Task: estimate the B3LYP-D4/C-PCM with 12 explicit outer waters result for the triply charged cation [Ru(C2H8N2)3]³⁺ in water (octahedral, doublet, ligand bound by 6 amine N; ligand, in any protonation state: ethylenediamine).
Answer: mean ruthenium–amine nitrogen bond length 2.119 Å, number of hydrogen bonds donated to outer-sphere water molecules 7 and number of H-bonds accepted from outer-shell waters 0.00

Task: estimate the B3LYP-D4/C-PCM with 12 explicit outer waters result for the triply charged cation [Ru(C6H18N4)(H2O)2]³⁺ in water (octahedral, doublet, ligand bound by 4 amine N; ligand, in any protonation state: triethylenetetramine).
Answer: mean ruthenium–amine nitrogen bond length 2.102 Å, average Ru–O distance to the coordinated water molecules 2.075 Å, number of hydrogen bonds donated to outer-sphere water molecules 8 and number of H-bonds accepted from outer-shell waters 1